rhombohedral CuBiTe$_2$ in R3m by DFT-PBEsol -> calculated minimum direct energy gap 0.13 eV
Mg4ZrN4 in P-1 by hybrid DFT (HSE06) -> calculated minimum direct energy gap 2.56 eV, mass density 3.54 g/cc, E$_{hull}$ (compound itself excluded from the hull) 117 meV per atom
rhombohedral VCu$_3$TeS$_3$ in R3m by hybrid DFT (HSE06) -> calculated minimum direct energy gap 2.01 eV, calculated band-gap energy (incl. SOC) 1.54 eV
MnSnGeO6 in P-31c by r2SCAN+U -> calculated minimum direct energy gap 2.36 eV, calculated band-gap energy (incl. SOC) 2.33 eV
CdSe in Fm-3m by r2SCANh -> calculated minimum direct energy gap 2.06 eV, calculated band-gap energy (incl. SOC) 0.46 eV, mass density 6.95 g/cc, E$_{hull}$ (compound itself excluded from the hull) 113 meV per atom; vs experiment: CdSe (P63mc): band gap = 1.74 eV (300 K), band gap = 1.7 eV (300 K); CdSe (hexagonal, P63mc): density = 5.672 g/cm³ (single crystal)
SbNOF6 in I213 by hybrid DFT (HSE06) -> calculated minimum direct energy gap 5.39 eV
spinel ZnIn2O4 in Fd-3m by hybrid DFT (HSE06) -> calculated minimum direct energy gap 2.99 eV, mass density 6.71 g/cc
tetragonal InAuCd$_2$Te$_4$ in I-42m by hybrid DFT (HSE06) -> calculated minimum direct energy gap 0.76 eV
CdInGaGeN4 in Pc by r2SCANh -> calculated minimum direct energy gap 1.91 eV, calculated band-gap energy (incl. SOC) 1.91 eV, mass density 6.75 g/cc, E$_{hull}$ (compound itself excluded from the hull) 6 meV per atom
monoclinic ordered W$_{0.5}$Mo$_{0.5}$O$_3$ in P2$_1$/c by hybrid DFT (HSE06) -> calculated minimum direct energy gap 2.87 eV, calculated band-gap energy (incl. SOC) 2.85 eV
rhombohedral GaMg$_2$BiO$_6$ in R3 by hybrid DFT (HSE06) -> calculated minimum direct energy gap 3.27 eV, calculated band-gap energy (incl. SOC) 3.14 eV
triclinic GaGe$_2$SbTe$_6$ in P1 by hybrid DFT (HSE06) -> calculated minimum direct energy gap 0.90 eV
rhombohedral GaZnAsS in R3m by r2SCAN+rVV10 -> calculated minimum direct energy gap 1.24 eV
Al2SeO6 in P42/mnm by hybrid DFT (HSE06) -> calculated minimum direct energy gap 3.49 eV, calculated band-gap energy (incl. SOC) 3.50 eV
half-Heusler CdLiSb by hybrid DFT (HSE06) -> calculated minimum direct energy gap 1.05 eV
Mg6SnS8 in Fm-3m by hybrid DFT (HSE06) -> calculated minimum direct energy gap 2.50 eV, mass density 3.05 g/cc, E$_{hull}$ (compound itself excluded from the hull) -2 meV per atom
orthorhombic BiGaKSb$_2$As in Pnma by hybrid DFT (HSE06) -> calculated minimum direct energy gap 0.85 eV
orthorhombic AlB$_2$N$_3$ in Imm2 by hybrid DFT (HSE06) -> calculated minimum direct energy gap 4.69 eV, mass density 3.49 g/cc, E$_{hull}$ (compound itself excluded from the hull) 274 meV per atom
rhombohedral Sr$_6$YAlB$_6$O$_{18}$ in R-3 by DFT (r2SCAN) -> calculated minimum direct energy gap 5.78 eV
triclinic Ca$_2$BaGe$_3$O$_9$ in P-1 by DFT (r2SCAN) -> calculated minimum direct energy gap 3.96 eV
triclinic Al$_5$Mg$_6$CsTe$_{14}$ in P1 by hybrid DFT (HSE06) -> calculated minimum direct energy gap 3.11 eV
tetragonal In$_2$GeTe in I-42d by HSE06+D3 -> calculated minimum direct energy gap 0.65 eV, calculated band-gap energy (incl. SOC) 0.47 eV, mass density 5.71 g/cc, E$_{hull}$ (compound itself excluded from the hull) 47 meV per atom
tetragonal FeB$_4$ in P4$_2$/nmc by hybrid DFT (HSE06) -> calculated minimum direct energy gap 2.58 eV
rhombohedral AlCoO$_3$ in R-3 by r2SCAN+U -> calculated minimum direct energy gap 3.12 eV
tetragonal InTl$_3$Te$_4$ in I-42m by hybrid DFT (HSE06) -> calculated minimum direct energy gap 0.84 eV
Ga3AsS3 in R3m by r2SCANh -> calculated minimum direct energy gap 2.07 eV, mass density 4.20 g/cc, E$_{hull}$ (compound itself excluded from the hull) 39 meV per atom
cubic Ga$_{12}$ZnRb$_4$Sb$_4$P$_6$ in I-43m by hybrid DFT (HSE06) -> calculated minimum direct energy gap 1.76 eV
tetragonal LaBaOF$_3$ in P4/nmm by hybrid DFT (HSE06) -> calculated minimum direct energy gap 6.21 eV
monoclinic AlCdCuTe$_3$ in Cm by hybrid DFT (HSE06) -> calculated minimum direct energy gap 1.52 eV
monoclinic Sr$_5$BaO$_6$ in C2/m by hybrid DFT (HSE06) -> calculated minimum direct energy gap 4.44 eV
monoclinic SmS$_2$ in C2/m by hybrid DFT (HSE06) (remark: 4f levels left out) -> calculated minimum direct energy gap 3.02 eV
monoclinic ScAu$_3$O$_6$ in C2/m by hybrid DFT (HSE06) -> calculated minimum direct energy gap 2.46 eV